DFT results

Calculations on a C dangling bond (backed by three Si, a C adatom over a second-layer C) with added H near the interface of SiO2 on the polar faces of 4H-SiC (0.4 Å into the amorphous SiO2 from interface 1, the Si face, (0001), of 4H-SiC against SiO2) with HSE06 hybrid DFT (remark: one site in one model; a lower structure may be missing; the defect moves or rebonds away from this site; this method missed its lab check) yield a position of the +2/0 charge transition level relative to the valence-band maximum of 4H-SiC of 0.52 eV.